RhGe4 (P3_121, trigonal), (10-10)-oriented surface, film thickness 3.6 Å | PBEsol | near-Fermi-level density of states (DOS, window half-width ≈ 0.2 eV) 0.456 states/eV per atom
TiO2(B) (C2/m, monoclinic), Ti-site vanadium (5-fold site), site fraction 1/12 | r²SCAN+rVV10 | total magnetic moment per cell 1 μ_B | maximum local spin moment 0.743 μ_B